{"compound": "Bi₂InMg₂", "space_group": "P2₁/m, no. 11", "method": "r2SCAN+rVV10", "electronic density of states N(EF) with SO coupling [per eV per atom]": 0.38}
{"compound": "GdCrBr6", "space_group": "C2", "method": "r2SCAN+U+rVV10", "effective mass of holes at an angle of 5° to [101] [m_e]": 1.1, "hole effective mass along b [m_e]": 5.2, "effective mass of holes at an angle of 3° to [10−1] [m_e]": 10}
{"compound": "BiZnPd₆", "space_group": "P4/mmm, no. 123", "method": "r2SCAN", "elastic stiffness C11 [GPa]": 184, "elastic stiffness C12 [GPa]": 142, "elastic stiffness C13 [GPa]": 142, "elastic stiffness C33 [GPa]": 181, "elastic stiffness C44 [GPa]": 62.6, "elastic stiffness C66 [GPa]": 56.4}
{"compound": "MoNb₃SeS₇", "space_group": "R3m, no. 160", "method": "r2SCAN+rVV10", "average volume per atom [Å^3/atom]": 19.5}
{"compound": "CsRhHF₆", "space_group": "P-1, no. 2", "method": "r2SCAN", "electron m* at 2° relative to [11−1] [m_e]": 12}
{"compound": "In₅CuTe₈", "space_group": "C2, no. 5", "method": "r2SCAN+rVV10", "mean Bader charge on copper atoms [e]": 0.21, "mean Bader charge on indium atoms [e]": 0.79, "mean Bader charge on tellurium atoms [e]": -0.52}
{"compound": "Ir₃Y₃Si₂", "space_group": "Pnma, no. 62", "method": "r2SCAN", "Y 4d PDOS at EF (states/eV/Y atom)": 0.55, "Ir 5d PDOS at EF (states/eV/Ir atom)": 0.28, "Si 3p PDOS at EF (states/eV/Si atom)": 0.27}
{"compound": "SnGaV₆", "space_group": "Amm2, no. 38", "method": "r2SCAN", "mean Bader charge on vanadium atoms [e]": 0.35, "mean Bader charge on gallium atoms [e]": -0.95, "mean Bader charge on tin atoms [e]": -1.16}